First-principles data

According to DLPNO-CCSD(T)/CBS//B3LYP-D4 plus ωB97M-V/SMD solvation, the H₃O⁺-promoted hydrolysis of the Si–N bond of the Si3N4 model cluster Si(NHSiH₃)₂F-NHSiH₃ in water (3 further explicit waters, etchant at 1 mol/L, associative path) (remark: this method missed its lab check; the change with temperature is unreliable; ωB97M-V's Si-N barriers are far below those from measured etch rates) has a log10 of the Eyring rate per bond in s⁻¹ (80 °C, 1 mol/L of etchant) of 4.5 and a log10 of the Eyring rate per bond in s⁻¹ (160 °C, 1 mol/L of etchant) of 4.4.

According to PBEsol on r2SCAN geometries, interstitial O (3.4 Å into the electrode from the electrode's outer plane; nearest its centre are O at 0.0 Å, Ta at 2.0 Å and Ta at 2.0 Å) in a stack of TaN(001)/monoclinic HfO₂(001)/TaN(001) (remark: atoms' shifts narrowly missed their lab check; one small model of the interface; the stack has a lower, rebuilt form; includes a wider rearrangement of the stack) has an initial-state N 1s binding-energy shift caused by the defect (one atom 2.5 Å from the defect's centre) of -0.11 eV, an initial-state N 1s binding-energy shift caused by the defect (one atom 3.2 Å from the defect's centre) of 0.16 eV, an initial-state Ta 4f binding-energy shift caused by the defect (one atom 3.3 Å from the defect's centre) of 0.16 eV, an initial-state N 1s binding-energy shift caused by the defect (one atom 3.3 Å from the defect's centre) of 0.14 eV, an initial-state N 1s binding-energy shift caused by the defect (one atom 3.4 Å from the defect's centre) of 0.01 eV and an initial-state Ta 4f binding-energy shift caused by the defect (one atom 3.5 Å from the defect's centre, the lower in value of 2 sorts there) of -0.06 eV.

At the transition-state theory on RPBE with r2SCAN+rVV10's prefactor level, a single In adatom at a B step (with a triangular microfacet) of Al(111) (remark: the same calculation in r2SCAN+rVV10 missed its lab check on barriers) shows a rate per path of hopping along the step's foot (25 °C) of 4.4e+08 s⁻¹, a rate per path of hopping along the step's foot (100 °C) of 2.3e+09 s⁻¹, a rate per path of hopping along the step's foot (250 °C) of 1.5e+10 s⁻¹ and a rate per path of hopping along the step's foot (400 °C) of 4.2e+10 s⁻¹.

According to transition-state theory with Eckart tunneling on r2SCAN-D4//ωB97X-D3(BJ), the gas-phase protolysis Ti(NH2)2Br2 + NH3 → Ti(NH2)3Br + HBr (remark: the same calculation in ωB97M-V missed its lab check on rates) has a log10 of the rate constant in cm³ molecule⁻¹ s⁻¹ (100 °C, high-pressure limit) of -21.4, a log10 of the rate constant in cm³ molecule⁻¹ s⁻¹ (200 °C, high-pressure limit) of -19.1, a log10 of the rate constant in cm³ molecule⁻¹ s⁻¹ (300 °C, high-pressure limit) of -17.9 and a log10 of the rate constant in cm³ molecule⁻¹ s⁻¹ (400 °C, high-pressure limit) of -17.2.

According to rev-vdW-DF2, the reaction C2H5* → CH3* + CH2* on Ir(100) (remark: not checked against measurements) has a reaction energy (each species adsorbed separately) of -0.20 eV.

At the DD-PBE0 on HSE06 geometries level, F substituting for C adjacent to Ti substituting for Si in 4H-SiC (No. 186) (4H polytype, charge 0, spin 1/2, on the hexagonal site of Si and the quasi-cubic site of C, about Cs symmetry, nucleus: Si with 4 C at 1.86 to 1.91 Å, 3.09 Å from the atom with the most spin, mean of 2 alike) (remark: the isotropic part lacks core polarization) shows an isotropic ²⁹Si hyperfine coupling a of -7.96 MHz and an axial ²⁹Si hyperfine coupling b (A∥ = a + 2b) of 0.35 MHz.

At the r²SCAN level, a vacant Si site near the interface between a SiO₂ overlayer and Si₀.₅Ge₀.₅(001) constrained to the in-plane lattice of Si (4.9 Å into the Si0.5Ge0.5 from interface 1, at a site bonded to 2 Ge + 2 Si) (remark: one site in one model; one charge is only metastable; a nearby site is lower; a lower state of another sort isn't counted; a broken-symmetry spin state; the same calculation in HSE06 missed its lab check) shows a transition level above valence band of Si0.5Ge0.5 (+1/0) of -0.48 eV and a transition level above valence band of Si0.5Ge0.5 (0/-1) of -0.07 eV.

At the r2SCAN+rVV10 level, a short-circuited VN(111)/HfO₂(001)/VN(111) capacitor with a polar Pca2_1 film and V-terminated electrodes (8 cation planes thick, rock-salt VN strained to fit the film, abrupt single-domain model, polarization counted from cubic fluorite) (remark: this method missed its lab check; includes any change in the interface's bonding) shows a change in the electron barrier on polarization switching (pointing away from the electrode minus toward it) of -0.51 eV and an effective screening length of -0.038 Å.

According to r²SCAN, a missing As atom adjacent to a H interstitial defect in zinc blende GaAs (No. 216) (net spin 1 μB at charge +1 and 0 μB at charge 0) (remark: one charge is never the lowest (negative U); from an extrapolated curve; such values missed their lab check) has a relaxation energy (charge +1, from the geometry of charge 0) of 0.59 eV.

At the LAK on r2SCAN geometries level, a Zn atom (bonded to 4 O; to 5 O without the defect; 3.31 Å from the defect) at interstitial H (charge -1; as a hydroxyl; nearest metals Ga at 2.3 Å, Zn at 2.4 Å, In at 2.9 Å, Zn at 3.1 Å and In at 3.3 Å) in amorphous oxide with a metal composition of In:Ga:Zn = 2:1:2 (remark: such values missed their lab check; a learned potential made the glass; the structure isn't a minimum in HSE06; metals trap two of the electrons, and in HSE06 such forms are almost never as stable as charge +1; includes a lasting rearrangement of the glass) shows a quadrupole coupling C_Q of ⁶⁷Zn of -16.4 MHz.

According to PBEsol on HSE06 geometries, a C vacancy (charge -2; 3.8 Å into the 4H-SiC from the interface at the Si face (0001) of 4H-SiC; nearest its centre are Si at 1.2 Å, Si at 1.9 Å and Si at 1.9 Å) in a stack of SiO₂ on polar 4H-SiC surfaces (remark: atoms' shifts narrowly missed their lab check; one small model of the interface) has an initial-state C 1s binding-energy shift caused by the defect (mean over 2 atoms 3.1 Å from the defect's centre, the higher in value of 2 sorts there) of -0.66 eV, an initial-state C 1s binding-energy shift caused by the defect (mean over 3 atoms 3.2 Å from the defect's centre) of -0.94 eV, an initial-state C 1s binding-energy shift caused by the defect (one atom 3.3 Å from the defect's centre, the lower in value of 2 sorts there) of -1.02 eV, an initial-state C 1s binding-energy shift caused by the defect (one atom 3.3 Å from the defect's centre, the higher in value of 2 sorts there) of -0.96 eV and an initial-state Si 2p binding-energy shift caused by the defect (one atom 3.5 Å from the defect's centre) of -0.65 eV.

At the r2SCAN+rVV10 level, the etch step H(g) → H (on the site's neighbour Si), with the surface's Si-Si parted (the first reaction of H• near the Si-Si chain bond of (*Si)(*SiH)2SiH) on Si(110) surface with each topmost Si atom bonded to one H atom (1.25 nm² cell) (remark: not checked against measurements) shows a reaction energy (from the separated reactants to the product) of -0.94 eV.

According to r²SCAN, Hf impurity at the Σ9 (114)[11̄0] symmetric tilt grain boundary in body-centered cubic Mo (substituting for Mo 2.6 Å from the boundary plane, one solute atom per 0.84 nm²) (remark: this method missed its lab check) has a segregation energy from a substitutional site in bulk Mo (negative if bound) of -0.05 eV.

According to DD-r2SCAN, Si substituting for Hf adjacent to a missing O atom in baddeleyite-type HfO₂ (on the O site with 3 Hf neighbours at a mean 2.08 Å, net spin 0 μB at charge 0 and 1 μB at charge -1) has a transition level above valence band (0/-1) of 4.98 eV and a transition level below conduction band (0/-1) of 1.60 eV.

According to TASK on r2SCAN+rVV10 geometries, 2H-MoTe2 (P63/mmc) with Se on 1% of the Te sites (2.6×10²⁰ cm⁻³) (bulk layered crystal, periodic array of neutral dopants, at the undoped r2SCAN+rVV10 lattice, no spin-orbit coupling) (remark: not checked against measurements) has an energy of the conduction valley at K relative to the band edge (undoped host) of 0.026 eV, a change on doping in the energy of the conduction valley at K relative to the band edge of -0.011 eV, a depth of the valence valley at K below the valence band edge (undoped host) of 0.038 eV and a change on doping in the depth of the valence valley at K below the valence band edge of 0.007 eV.

At the r²SCAN level, an O atom (bonded to 2 Ga and 2 Zn; 3.38 Å from the defect) at interstitial H (charge +1; as a hydroxyl; nearest metals Ga at 2.4 Å, Ga at 2.4 Å, Ga at 2.6 Å, Zn at 2.7 Å and Zn at 3.1 Å) in gallium zinc oxide (amorphous, 5 Ga per 1 Zn) (remark: not checked against measurements; a learned potential made the glass; without the cell's charged background, about 0.2 eV higher per unit of positive charge; with the core hole its sign may differ) shows an initial-state O 1s binding-energy shift (relative to its element's mean in the defect-free film) of 0.59 eV and an initial-state O 1s binding-energy shift (relative to the same atom without the defect) of 0.48 eV.